DFT results

A C atom (bonded to 3 H and C; one of 4 alike) of intact adsorbed Hf(OEt)4 on am-SiO₂ with a surface OH concentration of 4.1 per nm² (coverage 0.34 per nm²) was studied in r²SCAN ΔSCF on r²SCAN+rVV10 geometries (remark: not checked against measurements; one small patch, and a learned potential made the glass; the surface is metastable, as it has a lower form; at best metastable, as a reacted form is lower), where its core-level C 1s binding-energy shift (relative to C bonded to 3 H and C in gaseous Hf(OEt)4) equals -0.36 eV, its initial-state part of the C 1s shift (relative to C bonded to 3 H and C in gaseous Hf(OEt)4) equals 0.31 eV and its final-state (screening) part of the C 1s shift (relative to C bonded to 3 H and C in gaseous Hf(OEt)4) equals -0.67 eV.